Computed values

| Crystal | Space group | Case | Method | Computed E_gap [eV] | observed |
|---|---|---|---|---|---|
| CsHF | C2/m, #12 | at 1.5 GPa | DFT (LDA) | 5.6 | - |
| SrLa₂Cu | P4mm, #99 | on the lattice of SrLa2Ag | DFT-HSE06 | 0.0 | - |
| Pb₄Se₂STe | Cm, #8 | +2% uniaxial strain along [001] | optB88-vdW | 0.7 | - |
| TaNiB₄ | Cmmm, #65 | - | TM | 0.0 | - |
| Cs₂K₂BeSb₂ | R3̄m, #166 | on the lattice of Cs2K2BeAs2 | DFT-HSE06 | 1.8 | - |
| InSnSb | P6₃mc, #186 | +1.2% uniaxial strain along [0001] | HSEsol+SOC | 0.0 | - |
| TaNbAsP | Pmm2, #25 | -1% biaxial strain in the (001) plane | DFT-HSE06 | 0.0 | - |
| ordered Sr₀.₅Ca₀.₅O₂ | C2, #5 | -1.5% biaxial strain in the (001) plane | PBE0 | 5.8 | - |
| In₂Bi₃SbTe₂ | P1, #1 | - | DFT-HSE06 | 0.0 | - |
| CsAuAlF₆ | C2, #5 | - | r2SCAN+rVV10 | 0.0 | - |
| InSb-IV | Cmcm, #63 | +1.2% uniaxial strain along [001] | DFT-HSE06 | 0.0 | unstrained InSb (cubic, F-43m): band gap = 0.18 eV (300 K) |
| RbKO | R-3m | - | DD-r2SCANH | 4.1 | - |
| Ba2SH2 | P-3m1 | - | DD-r2SCANH | 3.9 | - |
| tetragonal BaPbO₃ | I4/mcm, #140 | +1% biaxial strain in the (100) plane | DFT-HSE06 | 0.4 | - |
| Ru₂Pt | P6₃/mmc, #194 | - | DFT-PBEsol | 0.0 | - |
| zinc blende CdS | - | -1% biaxial strain in the (110) plane | DD-PBE0 | 2.1 | unstrained CdS (sphalerite, F-43m): band gap = 2.4 eV |